DFT results

β-Si3N4 (space group P63/m)
functional: AFQMC on cohesion (against r²SCAN)
AFQMC correction to E_coh: 0.07 eV per atom

monoclinic HgB2O3F2 (space group No. 5)
functional: r²SCAN+rVV10
bulk elastic modulus: 113 GPa